According to r2SCAN+D4, Sr5Ca2(010) surface (C2/m, no. 12) (d_slab = 8.7 Å) has a surface energy σ of 0.42 J/m^2.

At the HSE06 level, Ti3MoCo2Si3(010) surface (Amm2, no. 38) (d_slab = 10.7 Å) (remark: doubtful: it includes the strain energy of another functional's geometry) shows a surface energy σ of 2.83 J/m^2.

At the r2SCAN+rVV10 level, Fe3Co3Ni(110) surface (I4mm, no. 107) (d_slab = 8.7 Å) (remark: doubtful: it includes the strain energy of another functional's geometry) shows a surface energy σ of 2.81 J/m^2.

At the r2SCAN level, Ti3InN(100) surface (C2/m, no. 12) (d_slab = 13.3 Å) shows a surface energy σ of 1.68 J/m^2.

At the PBEsol level, AgSn4Sb5(110) surface (I4/mmm, no. 139) (d_slab = 12.0 Å) shows a surface energy σ of 0.31 J/m^2.

According to r2SCAN, the (010) surface of CsNa2H2F (Immm) (11.5 Å film) has a surface energy σ of 0.25 J/m^2.

According to PBEsol, MgIrRhAl(110) surface (F-43m, no. 216) (d_slab = 6.4 Å) has a surface energy σ of 2.19 J/m^2.

According to HSE06, Ti2Ru3Ni2Al3(110) surface (P4mm, no. 99) (d_slab = 8.5 Å) (remark: doubtful: it includes the strain energy of another functional's geometry) has a surface energy σ of 2.36 J/m^2.

At the HSEsol+SOC level, Cs2PdTe2(010) surface (Immm, no. 71) (d_slab = 8.2 Å) (remark: doubtful: it includes the strain energy of another functional's geometry) shows a surface energy σ of 0.30 J/m^2.

According to PET-MAD-S 1.6 (machine-learned potential), the (010) surface of Ag2Al (Cm) (8.7 Å film) has a surface energy σ of 1.09 J/m^2.

At the MS1 level, Mg3Ir2RhGa3(10-10) surface (P-62m, no. 189) (d_slab = 18.8 Å) (remark: doubtful: it includes the strain energy of another functional's geometry) shows a surface energy σ of 1.71 J/m^2.

At the PET-MAD-S 1.6 (machine-learned potential) level, ordered Ga0.6Al0.4P0.8Sb0.2(010) surface (Cm, no. 8) (d_slab = 7.9 Å) shows a surface energy σ of 0.80 J/m^2.

At the MS1 level, Rb(001) surface (I4/mmm, no. 139) (d_slab = 10.7 Å) (remark: doubtful: it includes the strain energy of another functional's geometry) shows a surface energy σ of 0.09 J/m^2.

According to HISS, Y4AgZn(101) surface (P4/mmm, no. 123) (d_slab = 10.2 Å) (remark: doubtful: it includes the strain energy of another functional's geometry) has a surface energy σ of 1.36 J/m^2.

According to PBEsol, In3Se2S2(110) surface (C2/m, no. 12) (d_slab = 3.7 Å) has a surface energy σ of 0.41 J/m^2.

At the SevenNet-l3i5 (machine-learned potential) level, Mg2YNi(001) surface (Cmcm, no. 63) (d_slab = 12.3 Å) shows a surface energy σ of 0.80 J/m^2.